DFT results

Task: estimate the HSE06 result for TaSi (Pnma).
Answer: formation energy -0.47 eV per atom

Q: What does PBEsol give for ZnTa$_5$ (P$\bar{6}$2m)?
A: The atomic volume is 17.4 Å³/atom.

Q: What does PBEsol give for MgZn7Ge4 (P-43m)?
A: The atomic volume is 17.9 Å³/atom.

Q: What does PBEsol give for Al$_2$CdZn$_2$ (I4/mmm)?
A: The atomic volume is 17.8 Å³/atom.